Formula; Symmetry; System; Theory; Remark; Result
triclinic lanthanum pyrosilicate (La2Si2O7); P1; Cl-on-O substitution, Wyck. 1a, frac. coords. 0.64 0.04 0.01; r2SCAN with HSE06 band edges; further charges may be stable; "number of unpaired spins in charge state +1 0.00; number of unpaired spins in charge state 0 1"
tetragonal Ti2Ni2GaSb; I-42d; N-on-Sb substitution; r2SCAN with HSE06 band edges; further charges may be stable; "number of unpaired spins in charge state 0 0.00; number of unpaired spins in charge state -1 1"
cubic BaZn3Sn4O12; Im-3; Cr-on-Sn substitution; r2SCAN with HSE06 band edges; -; "number of unpaired spins in charge state +2 0.00; number of unpaired spins in charge state +1 1; number of unpaired spins in charge state 0 2; number of unpaired spins in charge state -1 3"
CaAlO(BO3); Ccc2; Si on Al's site; r2SCAN with HSE06 band edges; -; "number of unpaired spins in charge state +1 0.00; number of unpaired spins in charge state 0 1; number of unpaired spins in charge state -1 0.00"
monoclinic AlWO4; C2/m; interstitial H; r2SCAN with HSE06 band edges; further charges may be stable; "number of unpaired spins in charge state +1 0.00; number of unpaired spins in charge state 0 1"
anatase (titanium(IV) oxide); -; Si-on-Ti substitution; r2SCAN with HSE06 band edges; -; "number of unpaired spins in charge state +3 1; number of unpaired spins in charge state +2 0.00; number of unpaired spins in charge state 0 0.00"
Sc2O2S; P63/mmc; N on O's site; r2SCAN with HSE06 band edges; further charges may be stable; "number of unpaired spins in charge state 0 1; number of unpaired spins in charge state -1 0.00"
columbite-type magnesium metavanadate; -; missing vanadium atom; r2SCAN with HSE06 band edges; -; "number of unpaired spins in charge state +1 0.00; number of unpaired spins in charge state 0 1; number of unpaired spins in charge state -1 0.00; number of unpaired spins in charge state -2 1; number of unpaired spins in charge state -3 0.00; number of unpaired spins in charge state -4 1"
cubic Y3Au3Sb4; I-43d; missing Y atom; r2SCAN with HSE06 band edges; further charges may be stable; "number of unpaired spins in charge state 0 1; number of unpaired spins in charge state -1 0.00; number of unpaired spins in charge state -3 0.00"
spinel zinc indate; -; O interstitial; r2SCAN with HSE06 band edges; -; "number of unpaired spins in charge state +2 2; number of unpaired spins in charge state +1 1; number of unpaired spins in charge state 0 0.00"
sphalerite (zinc monosulfide); -; Eu-on-Zn substitution; r2SCAN with HSE06 band edges; -; "number of unpaired spins in charge state +1 6; number of unpaired spins in charge state 0 7"
tetragonal potassium monouranate (K2UO4); I4/mmm; Ba-on-K substitution; r2SCAN with HSE06 band edges; -; "number of unpaired spins in charge state +1 0.00; number of unpaired spins in charge state 0 1"